Simulation summary

When Hg substituting for In (site 3 of 4) in PtIn5 in C2/m (1 in 20) is calculated with vdW-DF-C09, the density of electronic states g(E) within roughly 0.4 eV on either side of the Fermi level is 0.279 states/eV per atom.
When InSb2Te2Se2 in P2/m is calculated with PET-MAD-S 1.6 (machine-learned potential) (remark: doubtful: it includes the strain energy of another functional's geometry), the excess enthalpy over a mechanical mixture of R-3m InSb2Te4 and R-3m InSb2Se4 is 13.58 meV per atom.